Simulation summary

formula  system  theory  remark  E_ads of the molecule (negative = bound) [eV]
a-SiO₂ with an OH site density of 4.1 sites/nm²  tricarbonyl(2,3-dimethylbutadiene)ruthenium adsorbed on a full inhibitor layer of butylphosphonic acid (bound by BuPO3H2 + OH* → PC4H10O3* + H2O; 3.4 per nm²), simulation cell cross-section 1.45 nm²  rev-vdW-DF2//r2SCAN+rVV10  not checked against measurements; one patch of a glass that a learned potential made; the slab has a lower form  -0.68